beta-silicon nitride, phosphorus substitutional on silicon neighboring a magnesium substitutional on silicon, net charge -1 e; r2SCAN (remark: such values missed their lab check); initial-state Si 2p core-level binding-energy shift relative to the perfect crystal (single atom 4.4 Å from the defect center, lower value of the 2 inequivalent sites at that distance): -1.10 eV; initial-state Si 2p core-level binding energy shift relative to the pristine crystal for an atom 4.4 Å from the defect center (higher value of 2 inequivalent site types at that distance): -0.15 eV
Si2N2O (space group Cmc21), interstitial H, charge +1; r2SCAN (remark: such values missed their lab check; the frozen core may make Si's shifts 10 to 20% too large); mean initial-state Si 2p binding energy shift of 2 atoms at 2.2 Å from the defect centre, relative to the pristine crystal: 1.21 eV; Si 2p binding energy shift relative to defect-free bulk in the initial-state approximation (single atom 2.3 Å from the defect centre): 1.23 eV; Si 2p binding energy shift relative to defect-free bulk in the initial-state approximation (single atom 3.0 Å from the defect centre): 0.72 eV; mean initial-state Si 2p binding energy shift of 2 atoms at 3.2 Å from the defect centre, relative to the pristine crystal: 0.62 eV
quartz (silicon dioxide) (space group P3221, #154), germanium substitutional on silicon neighboring an arsenic substitutional on silicon, net charge +1 e; r2SCAN (remark: such values missed their lab check); Si 2p binding energy shift relative to defect-free bulk in the initial-state approximation (single atom 4.4 Å from the defect centre): 0.63 eV; O 1s binding energy shift relative to defect-free bulk in the initial-state approximation (single atom 5.0 Å from the defect centre): 0.66 eV
diamond cubic Si (space group Fd-3m), As on Si's site next to Zn on Si's site, charge -1; r2SCAN (remark: such values missed their lab check; one k-point can split like atoms by about 0.3 eV; the frozen core may make Si's shifts 10 to 20% too large); mean initial-state Si 2p binding energy shift of 3 atoms at 2.9 Å from the defect centre, relative to the pristine crystal: -0.99 eV; mean initial-state Si 2p binding energy shift of 3 atoms at 3.0 Å from the defect centre, relative to the pristine crystal: 0.16 eV; silicon 2p initial-state chemical shift in binding energy, referenced to the perfect lattice and averaged over the 2 atoms in the lower-valued of 2 distinct sets lying 4.0 Å from the centre of the defect: -0.39 eV; initial-state Si 2p core-level binding energy shift relative to the pristine crystal, averaged over 5 atoms at 4.0 Å from the defect center (higher value of 2 inequivalent site types at that distance): -0.18 eV; mean initial-state Si 2p binding energy shift of 3 atoms at 4.8 Å from the defect centre, relative to the pristine crystal: -0.41 eV